[r2SCAN meta-GGA] SrGeP2 (I-42d, tetragonal): formation energy from the elements = -0.68 eV atom⁻¹
[r2SCAN+rVV10] RbMo2SbO8 (C2/c, monoclinic): formation energy from the elements = -2.04 eV atom⁻¹
[r2SCAN meta-GGA] CsCa(CO3)F (P-6m2): formation energy from the elements = -2.55 eV atom⁻¹
[r2SCAN meta-GGA] pyrochlore Ho2Zr2O7: formation energy from the elements = -3.80 eV atom⁻¹
[r2SCAN meta-GGA] NaNb4O6 (P4/mmm): formation energy from the elements = -2.43 eV atom⁻¹
[r2SCAN+rVV10] Tl3(SeO3)F (R3m, rhombohedral): formation energy from the elements = -1.16 eV atom⁻¹
[r2SCAN meta-GGA] AgSn3P4 (Pm-3m, cubic): formation energy from the elements = 0.10 eV atom⁻¹
[r2SCAN meta-GGA] BaHg3Pb3 (R3m, rhombohedral): formation energy from the elements = -0.27 eV atom⁻¹
[r2SCAN meta-GGA] LiPdH3 (Pm-3m, cubic): formation energy from the elements = -0.30 eV atom⁻¹
[r2SCAN+rVV10] KLiP2O6 (P21/c): formation energy from the elements = -2.48 eV atom⁻¹
[r2SCAN+rVV10] RaBaNH (R-3m, rhombohedral): formation energy from the elements = -0.62 eV atom⁻¹
[r2SCAN+rVV10] NaBeAs (P63/mmc): formation energy from the elements = -0.53 eV atom⁻¹
[DFT (PBEsol)] La3Hf2N6 (I4/mmm, tetragonal): formation energy from the elements = -1.46 eV atom⁻¹
[DFT (PBE)] Na4TlSe (Cmcm, orthorhombic): formation energy from the elements = -0.56 eV atom⁻¹
[r2SCAN+rVV10] Ba3In9BiTe2 (I4/mmm): formation energy from the elements = -0.69 eV atom⁻¹
[r2SCAN+rVV10] manganese telluride (P63/mmc, hexagonal): formation energy from the elements = -0.53 eV atom⁻¹ [measured: MnTe (NiAs type, P63/mmc): formation enthalpy -111.3 kJ/mol, or -0.5768 eV/atom]
[r2SCAN meta-GGA] SrMgCd (P-62m): formation energy from the elements = -0.24 eV atom⁻¹
[r2SCAN+rVV10] SrSO4 (P21/c): formation energy from the elements = -2.48 eV atom⁻¹ [measured: SrSO4 (Pnma): formation enthalpy -1453.1 kJ/mol, or -2.5101 eV/atom (298 K)]
[r2SCAN meta-GGA] Rb2LiNbO4 (P21, monoclinic): formation energy from the elements = -2.43 eV atom⁻¹
[r2SCAN+rVV10] CaHfBr6 (R-3): formation energy from the elements = -1.82 eV atom⁻¹
[r2SCAN+rVV10] potassium cyanamide (C2/m, monoclinic): formation energy from the elements = -0.63 eV atom⁻¹
[r2SCAN meta-GGA] KHClF (Ima2, orthorhombic): formation energy from the elements = -1.94 eV atom⁻¹
[r2SCAN meta-GGA] Nb4CuBe (P4/mcc): formation energy from the elements = -0.03 eV atom⁻¹
[r2SCAN meta-GGA] RaB2S4 (I422, tetragonal): formation energy from the elements = -1.09 eV atom⁻¹